First-principles data

At the DFT-r2SCAN level, triclinic F4S3SeZn4 [P1] shows a V/N of 20.1 Å³ per atom.
According to DFT-PBEsol, BeHg2ZnS4 [P3m1] has a V/N of 20.7 Å³ per atom.